Computed values

With r2SCAN meta-GGA, we obtain for interstitial P (Pᵢ) diffusion in cubic AlCo (space group Pm3̄m) (highest saddle point for 3D diffusion, P coordinated by 2 Co and 3 Al, host Al displaced from lattice sites) (remark: run without spin, though r2SCAN would give the crystal moments) a nearest P–Co separation of 1.96 Å, a nearest P–Al separation of 2.08 Å, a P offset from the closest perfect-lattice Al position (a vacancy) of 1.32 Å and a jump length of P of 1.08 Å.